Computed values

1. Ti2AuIn (P4/mmm, #123): r2SCAN meta-GGA resistivity times mean free path along worst axis 19.0 ×10⁻¹⁶ Ω m², spin polarisation of current -18 %
2. TiMn2AlC2 (P63/mmc): r2SCAN meta-GGA resistivity times mean free path along worst axis 95.2 ×10⁻¹⁶ Ω m²
3. Sr5Zn2Ga5 (C2/m, #12): r2SCAN meta-GGA resistivity times mean free path along worst axis 45.9 ×10⁻¹⁶ Ω m², spin polarisation of current -12 %
4. BaIn6 (Cmcm): r2SCAN meta-GGA resistivity times mean free path along worst axis 51.2 ×10⁻¹⁶ Ω m²